Crystal & Space group & System & Theory & Remark & Result \\
\hline
Nb4N3 & I4/mmm & Ni migration by the interstitial mechanism & r2SCAN & - & net Bader charge of the Ni atom in the transition state -0.58 e; transition-state nickel magnetic moment 0 μB; relaxation volume at the saddle point 14.6 Å3; shortest Ni–N separation in the transition-state geometry 2.13 Å; shortest Ni–Nb separation in the transition-state geometry 2.17 Å \\
bilayer of GaSe-type GaInS2 (S-Ga-In-S from the bottom) on SnSe2 in AbC AbbA stacking & - & sites lettered from the bottom, anions in capitals, strained to a common lattice & HSE06 on r2SCAN+rVV10 geometries & not checked against measurements & calculated energy gap 1.41 eV \\
indium zinc oxide (amorphous, 2 In per 1 Zn) & - & In atom (bonded to 5 O and 1 H; to 5 O without the defect; 2.07 Å from the defect) at interstitial H (charge -1; as H on metal; nearest metals Zn at 1.7 Å, In at 2.1 Å, In at 3.0 Å, Zn at 3.3 Å and In at 3.9 Å) & HSE06 on r2SCAN geometries & such values missed their lab check, which had only other elements; a learned potential made the glass; usually not the lowest form at this charge & ¹¹⁵In NMR quadrupolar coupling parameter C_Q 120 MHz \\
Zn4SeS3 & P-43m & Cl on S's site, an ordered alloy, with the pure elements as reservoirs & rev-vdW-DF2 with HSE06 band edges & not checked against measurements & E_form (E_F at midgap) 0.03 eV; favored charge state for the Fermi level at the gap center 1 e \\
alpha-quartz silica & P3₂21, #154 & aluminum-on-silicon substitution next to a sodium interstitial (Al(Si)–Naᵢ), charge -1, spin 1/2, about C1 symmetry, nucleus: Si with 4 O at 1.65 to 1.78 Å, with the most spin & HSE06 & this charge is never the stable one; the isotropic part lacks core polarization & ²⁹Si HFC A_xx (principal value of smallest magnitude) -1008 MHz; intermediate-magnitude principal value of the ²⁹Si hyperfine tensor -1017 MHz; ²⁹Si HF tensor principal value A_ii (largest in magnitude) -1139 MHz \\
3C-gallium phosphide & - & silicon-on-gallium substitution next to a vacancy on the gallium sublattice (SiGa–VGa), charge 0, spin 1, about Cs symmetry & DD-PBE0 on HSE06 geometries & such values missed their lab check; not corrected for spin contamination & D_SS -817 MHz; absolute value of the rhombic ZFS parameter E (spin-spin part) 167 MHz \\
CuBr(110) & - & reaction Cu(hfac)* → Cu vacancy + Cu(hfac)(g) at a top Cu atom (originally bonded to 3 Br), 1.78 nm² cell & r2SCAN+rVV10 & not checked against measurements; a state may be metastable; the whole slab distorted, so it may not be the real surface & ΔE_des of the etch product 2.23 eV \\
SiH3 adsorbed on Mo(110) precovered with 1.7 acac per nm² & - & 1.75 nm² cell, acac: acetylacetonate & optB88-vdW//rev-vdW-DF2 & the same calculation in rev-vdW-DF2 missed its lab check on clean surfaces; an adsorbed state may be short-lived; the search may have missed a lower arrangement of the layer & energy of formation from SiH₄(g) and H₂(g) -1.98 eV \\